Calculated properties

## CsNa2As [R3m, rhombohedral], on the lattice of CsNa2P
DFT-LDA results
calculated band-gap energy: 0.0 eV

## AlBP2 [P-4m2, tetragonal]
DFT (PBEsol) results
calculated band-gap energy: 0.5 eV

## MgTaGe [P4/nmm, tetragonal]
r²SCAN+SOC results
calculated band-gap energy: 0.0 eV

## Ag4AuSn [C2, monoclinic], -3.6% uniaxial strain along [001], other dimensions held
r2SCAN meta-GGA results
calculated band-gap energy: 0.0 eV